hafnium(IV) oxide(001) surface in C2/m, 8.1 Å slab by LDA → theoretical bandgap energy 4.16 eV [experimental value: bulk HfO2 (monoclinic, P21/c): band gap 5.7 eV]